a learned potential, on slabs that it relaxed and DFT didn't predicts that OsZn2 in P6_3/mmc, hexagonal (face: (0 0 1)) has a weighted surface energy ⟨γ⟩ from the Wulff construction (slabs optimised with an ML potential, not with DFT) of 1.35 J/m^2, an area fraction of the dominant facet family in the Wulff shape (MLIP-relaxed slabs, no DFT relaxation) of 46 %, a flatness of the equilibrium crystal shape from slabs relaxed with a machine-learning potential rather than DFT of 1.45, an equilibrium crystal shape (ECS) elongation from MLFF-relaxed slabs without DFT relaxation of 1, a sphericity Ψ of the Wulff construction from slabs optimized with a machine-learned interatomic potential and not with DFT of 0.89 and a Wulff area fraction of {001} from slabs relaxed with a machine-learned potential and not with DFT of 36 %.

a learned potential, on slabs that it relaxed and DFT didn't predicts that KY2Ge2Te2 in R-3m, rhombohedral has a weighted surface energy ⟨γ⟩ from the Wulff construction (slabs optimised with an ML potential, not with DFT) of 0.53 J/m^2, an area fraction of the dominant facet family in the Wulff shape (MLIP-relaxed slabs, no DFT relaxation) of 58 %, a flatness of the equilibrium crystal shape from slabs relaxed with a machine-learning potential rather than DFT of 1.12, an equilibrium crystal shape (ECS) elongation from MLFF-relaxed slabs without DFT relaxation of 1 and a sphericity Ψ of the Wulff construction from slabs optimized with a machine-learned interatomic potential and not with DFT of 0.90.

a learned potential, on slabs that it relaxed and DFT didn't gives V5As4 in I4/m a weighted surface energy ⟨γ⟩ from the Wulff construction (slabs optimised with an ML potential, not with DFT) of 1.42 J/m^2, an area fraction of the dominant facet family in the Wulff shape (MLIP-relaxed slabs, no DFT relaxation) of 60 %, a flatness of the equilibrium crystal shape from slabs relaxed with a machine-learning potential rather than DFT of 1, an equilibrium crystal shape (ECS) elongation from MLFF-relaxed slabs without DFT relaxation of 1.63 and a sphericity Ψ of the Wulff construction from slabs optimized with a machine-learned interatomic potential and not with DFT of 0.87.

a learned potential, on slabs that it relaxed and DFT didn't gives La in P4/mmm a weighted surface energy ⟨γ⟩ from the Wulff construction (slabs optimised with an ML potential, not with DFT) of 0.88 J/m^2, an area fraction of the dominant facet family in the Wulff shape (MLIP-relaxed slabs, no DFT relaxation) of 31 %, a flatness of the equilibrium crystal shape from slabs relaxed with a machine-learning potential rather than DFT of 1.01, an equilibrium crystal shape (ECS) elongation from MLFF-relaxed slabs without DFT relaxation of 1 and a sphericity Ψ of the Wulff construction from slabs optimized with a machine-learned interatomic potential and not with DFT of 0.95.